Simulation summary

When the 197Au Mössbauer spectrum of CuAuSi (F-43m) is calculated with r2SCAN, the quadrupole splitting (Au) is 0.00 mm/s.
When recoil-free γ-ray resonance absorption by gold-197 in AuCa₄ (Pm3̄m, No. 221) is calculated with r2SCAN, the quadrupole splitting (Au) is 0.00 mm/s.
When recoil-free γ-ray resonance absorption by gold-197 in AuNi₆Sc₁₂ (Im3̄, No. 204) is calculated with r2SCAN, the quadrupole splitting (Au) is 0.00 mm/s.
When recoil-free γ-ray resonance absorption by gold-197 in AuCa₁₂Zn₆ (Im3̄, No. 204) is calculated with r2SCAN, the quadrupole splitting (Au) is 0.00 mm/s.
When the 197Au Mössbauer spectrum of ScAgAuAl (F-43m) is calculated with r2SCAN, the quadrupole splitting (Au) is 0.00 mm/s.
We ran r2SCAN on recoil-free γ-ray resonance absorption by gold-197 in AuIrNb₆ (Pm3̄, No. 200) and found that its quadrupole splitting (Au) is 0.00 mm/s.
We ran r2SCAN on the 197Au Mössbauer spectrum of YPd4Au (F-43m) and found that its quadrupole splitting (Au) is 0.00 mm/s.